DFT results

Calculations on CaMn$_{2}$As$_{2}$ (space group #164) with r2SCAN yield a mean electron effective mass of 1.02 m_e. With r2SCAN+rVV10, we obtain for BaHfSe3 (space group Pnma) a mean electron effective mass of 0.36 m_e.